- HfAl (Cmcm), stoichiometric crystal: PBEsol + transition-state theory with r2SCAN vibrations (remark: the same calculation in r2SCAN missed its lab check on diffusion in compounds; a lower path may exist) Ea(Hf, ∥ c, 300 °C) for net transport, non-tracer 4.00 eV, log10 D_Hf (cm²/s) at 100 °C, ∥ c, net transport, not tracer -55.1, log10 D_Hf (cm²/s) at 300 °C, ∥ c, net transport, not tracer -36.2, log10 D_Hf (cm²/s) at 400 °C, ∥ c, net transport, not tracer -31.0